Computed values

| Compound | Space group | Theory | Result |
|---|---|---|---|
| La5AuGa2 | I4/mcm | r²SCAN | V$_{zz}$(Ga) 1.25 ×10²¹ V/m²; η$_Q$(Ga) 0.58; magnitude of e²qQ/h at the Ga site 5.19 MHz; position of the highest-frequency peak in the gallium NQR spectrum 2.74 MHz |
| Li$_2$AgRuF$_8$ | Cmmm | r²SCAN | V$_{zz}$(Li) -0.045 ×10²¹ V/m²; η$_Q$(Li) 0.43; magnitude of e²qQ/h at the Li site 0.043 MHz; position of the highest-frequency peak in the lithium NQR spectrum 0.022 MHz; V$_{zz}$(Ag) 6.44 ×10²¹ V/m²; η$_Q$(Ag) 0.37 |
| Pt$_9$Zn$_2$Sb | P4/mmm | r²SCAN | V$_{zz}$(Zn) -0.15 ×10²¹ V/m²; η$_Q$(Zn) 0.00; magnitude of e²qQ/h at the Zn site 0.440 MHz; position of the highest-frequency peak in the zinc NQR spectrum 0.132 MHz; V$_{zz}$(Sb) 6.68 ×10²¹ V/m²; η$_Q$(Sb) 0.00 |
| MnVF$_5$ | Immm | r2SCAN+U | V$_{zz}$(Mn) -7.78 ×10²¹ V/m²; η$_Q$(Mn) 0.89; magnitude of e²qQ/h at the Mn site 62.1 MHz; position of the highest-frequency peak in the manganese NQR spectrum 16.7 MHz; V$_{zz}$(V) -10.2 ×10²¹ V/m²; η$_Q$(V) 0.03 |
| HfV$_4$W | F$\bar{4}$3m | r²SCAN | V$_{zz}$(Hf) 0.00 ×10²¹ V/m²; V$_{zz}$(V) 3.29 ×10²¹ V/m²; η$_Q$(V) 0.00; magnitude of e²qQ/h at the V site 4.14 MHz; position of the highest-frequency peak in the vanadium NQR spectrum 0.887 MHz; V$_{zz}$(W) 0.00 ×10²¹ V/m² |
| Ag$_5$Ge$_2$O$_6$ | P$\bar{3}$1m | r²SCAN | V$_{zz}$(Ge) 1.13 ×10²¹ V/m²; η$_Q$(Ge) 0.00; magnitude of e²qQ/h at the Ge site 5.37 MHz; position of the highest-frequency peak in the germanium NQR spectrum 0.895 MHz; V$_{zz}$(O) -7.78 ×10²¹ V/m²; η$_Q$(O) 0.23 |
| CsAg$_2$MnCl$_6$ | P$\bar{1}$ | r2SCAN+U+rVV10 | V$_{zz}$(Mn) 2.25 ×10²¹ V/m²; η$_Q$(Mn) 0.41; magnitude of e²qQ/h at the Mn site 18.0 MHz; position of the highest-frequency peak in the manganese NQR spectrum 5.22 MHz |
| Ca$_2$GeSi | P2$_1$/m | r²SCAN | V$_{zz}$(Ge) -9.41 ×10²¹ V/m²; η$_Q$(Ge) 0.73; magnitude of e²qQ/h at the Ge site 44.6 MHz; position of the highest-frequency peak in the germanium NQR spectrum 7.10 MHz; V$_{zz}$(Si) -3.98 ×10²¹ V/m²; η$_Q$(Si) 0.77 |
| K2PbUO6 | Fm-3m | r²SCAN | V$_{zz}$(K) 0.00 ×10²¹ V/m²; V$_{zz}$(Pb) 0.00 ×10²¹ V/m²; V$_{zz}$(U) 0.00 ×10²¹ V/m²; V$_{zz}$(O) 8.22 ×10²¹ V/m²; η$_Q$(O) 0.00; magnitude of e²qQ/h at the O site 5.09 MHz |
| SrMnCoP$_2$ | I$\bar{4}$m2 | r²SCAN | V$_{zz}$(Sr) -2.29 ×10²¹ V/m²; η$_Q$(Sr) 0.00; magnitude of e²qQ/h at the Sr site 16.9 MHz; position of the highest-frequency peak in the strontium NQR spectrum 2.81 MHz; V$_{zz}$(Mn) 2.67 ×10²¹ V/m²; η$_Q$(Mn) 0.00 |
| vanadium monoboride | I4$_1$/amd | r²SCAN | V$_{zz}$(V) -1.00 ×10²¹ V/m²; η$_Q$(V) 0.74; magnitude of e²qQ/h at the V site 1.26 MHz; position of the highest-frequency peak in the vanadium NQR spectrum 0.253 MHz; V$_{zz}$(B) 0.13 ×10²¹ V/m²; η$_Q$(B) 0.22 |
| AlMo$_4$Se$_8$ | F$\bar{4}$3m | r²SCAN | V$_{zz}$(Al) 0.17 ×10²¹ V/m²; η$_Q$(Al) 0.34; magnitude of e²qQ/h at the Al site 0.602 MHz; position of the highest-frequency peak in the aluminum NQR spectrum 0.177 MHz; V$_{zz}$(Mo) -2.42 ×10²¹ V/m²; η$_Q$(Mo) 0.67 |
| WRh$_6$Sb | P4/mmm | r²SCAN | V$_{zz}$(W) 2.99 ×10²¹ V/m²; η$_Q$(W) 0.00; V$_{zz}$(Sb) 6.26 ×10²¹ V/m²; η$_Q$(Sb) 0.00; magnitude of e²qQ/h at the Sb site 82.3 MHz; position of the highest-frequency peak in the antimony NQR spectrum 24.7 MHz |
| SrIrAl$_6$ | P4/mmm | r²SCAN | V$_{zz}$(Sr) 4.94 ×10²¹ V/m²; η$_Q$(Sr) 0.00; magnitude of e²qQ/h at the Sr site 36.4 MHz; position of the highest-frequency peak in the strontium NQR spectrum 6.07 MHz |
| Au$_2$ZrSn | I4/mmm | r²SCAN | V$_{zz}$(Zr) 1.27 ×10²¹ V/m²; η$_Q$(Zr) 0.00; magnitude of e²qQ/h at the Zr site 5.38 MHz; position of the highest-frequency peak in the zirconium NQR spectrum 1.62 MHz; V$_{zz}$(Sn) 28.8 ×10²¹ V/m²; η$_Q$(Sn) 0.00 |
| Ti$_2$Cr$_4$Al$_3$C$_3$ | C2/c | r²SCAN | V$_{zz}$(Ti) 0.73 ×10²¹ V/m²; η$_Q$(Ti) 0.76; magnitude of e²qQ/h at the Ti site 4.37 MHz; position of the highest-frequency peak in the titanium NQR spectrum 0.879 MHz |
| Hf2Zn3Ga3 | Pmmm | r²SCAN | V$_{zz}$(Hf) -1.10 ×10²¹ V/m²; η$_Q$(Hf) 0.56; magnitude of e²qQ/h at the Hf site 90.0 MHz; position of the highest-frequency peak in the hafnium NQR spectrum 18.7 MHz |
| SrLaTeSe | R3m | r2SCAN+rVV10 | V$_{zz}$(Sr) -0.27 ×10²¹ V/m²; η$_Q$(Sr) 0.00; magnitude of e²qQ/h at the Sr site 1.97 MHz; position of the highest-frequency peak in the strontium NQR spectrum 0.328 MHz; V$_{zz}$(La) 0.06 ×10²¹ V/m²; η$_Q$(La) 0.00 |
| Y8As3PTe3 | R-3m | r2SCAN+rVV10 | V$_{zz}$(Te) -2.00 ×10²¹ V/m²; η$_Q$(Te) 0.40 |
| Ba$_2$RhPdGe | P4/nmm | r²SCAN | V$_{zz}$(Ge) -1.10 ×10²¹ V/m²; η$_Q$(Ge) 0.00; magnitude of e²qQ/h at the Ge site 5.19 MHz; position of the highest-frequency peak in the germanium NQR spectrum 0.866 MHz |
| La6BiSb3As2 | C2/m | r2SCAN+rVV10 | V$_{zz}$(Bi) 1.07 ×10²¹ V/m²; η$_Q$(Bi) 0.06; magnitude of e²qQ/h at the Bi site 10.9 MHz; position of the highest-frequency peak in the bismuth NQR spectrum 1.81 MHz; V$_{zz}$(As) -0.56 ×10²¹ V/m²; η$_Q$(As) 0.92 |
| YBiO$_3$ | Pnma | r²SCAN | V$_{zz}$(Y) 2.78 ×10²¹ V/m²; η$_Q$(Y) 0.76; V$_{zz}$(Bi) 20.0 ×10²¹ V/m²; η$_Q$(Bi) 0.53; magnitude of e²qQ/h at the Bi site 204 MHz; position of the highest-frequency peak in the bismuth NQR spectrum 33.3 MHz |
| TlCrSeO6 | P312 | r²SCAN | V$_{zz}$(Tl) -7.03 ×10²¹ V/m²; η$_Q$(Tl) 0.04; V$_{zz}$(Cr) 1.59 ×10²¹ V/m²; η$_Q$(Cr) 0.05; magnitude of e²qQ/h at the Cr site 5.78 MHz; position of the highest-frequency peak in the chromium NQR spectrum 2.89 MHz |
| Rb$_2$CoBr$_2$F$_2$ | C2/m | r2SCAN+U+rVV10 | V$_{zz}$(Rb) -0.63 ×10²¹ V/m²; η$_Q$(Rb) 0.90; magnitude of e²qQ/h at the Rb site 2.03 MHz; position of the highest-frequency peak in the rubidium NQR spectrum 1.14 MHz; V$_{zz}$(Co) 10.0 ×10²¹ V/m²; η$_Q$(Co) 0.26 |